## Ti2GeMo(PO4)6 (R3, No. 146)
r2SCAN+U+rVV10 results
volumetric mass density: 3.18 g/cm³

## La4Te3 (I-43d, No. 220)
r2SCAN+rVV10 results
volumetric mass density: 7.06 g/cm³
energy above the convex hull of competing phases: 31 meV per atom
atomization energy per atom: 5.04 eV/atom
total DOS at the Fermi energy: 0.33 per eV per atom

## ScInSe2 (P63/mmc, No. 194)
r2SCAN+rVV10 results
volumetric mass density: 5.30 g/cm³
energy above the convex hull of competing phases: 32 meV per atom
atomization energy per atom: 4.43 eV/atom

## TlLaMgTeO6 (P4/nmm, No. 129)
r2SCAN+rVV10 results
volumetric mass density: 7.72 g/cm³
energy above the convex hull of competing phases: -3 meV per atom
atomization energy per atom: 5.06 eV/atom

## Co8OsO4(SO4)7 (Pm, No. 6)
r2SCAN+U results
volumetric mass density: 4.24 g/cm³

## Ga2Nb5O10 (Amm2, No. 38)
r2SCAN results
volumetric mass density: 4.67 g/cm³
energy above the convex hull of competing phases: 195 meV per atom
atomization energy per atom: 6.17 eV/atom
total DOS at the Fermi energy: 0.14 per eV per atom

## TiNb3In10 (Amm2, No. 38)
r2SCAN results
volumetric mass density: 8.09 g/cm³
energy above the convex hull of competing phases: -2 meV per atom
atomization energy per atom: 3.59 eV/atom
total DOS at the Fermi energy: 0.49 per eV per atom

## CaZr2N3 (I4/mmm)
PBEsol results
volumetric mass density: 5.94 g/cm³
energy above the convex hull of competing phases: 100 meV per atom
total DOS at the Fermi energy: 0.19 per eV per atom